Computed values

At the DFT (r2SCAN) level, Si at the Σ3 (111)[1-10] symmetric tilt grain boundary of bcc Ta (A = 0.76 nm² per solute) (remark: not checked against measurements; the host has moments that may be an artifact) shows a surface segregation energy from a substitutional site in bulk Ta, solute at its most stable site on either fracture surface (negative if bound) of -1.56 eV.